| crystal | system | method | remark | vertical transition level relative to the a-InGaZn4O7 valence band maximum, q = +1 → +2 [eV] | relaxation energy after the vertical transition from charge +1 to +2 [eV] | offset ΔQ of the potential energy minima in the configuration coordinate diagram, +2/+1 [amu^½ Å] |
|---|---|---|---|---|---|---|
| O-vacancy defect near the interface of an amorphous HfO2 film on amorphous InGaZn4O7 | d = 2.9 Å from interface 2 into a-InGaZn4O7, first shell 1 Ga / 3 Zn | HSE06 | one site in one model; one charge is only metastable; the glass itself may hold the carrier; a lower structure may be missing; this method missed its lab check; includes rebonding | 1.78 | 1.45 | 10.0 |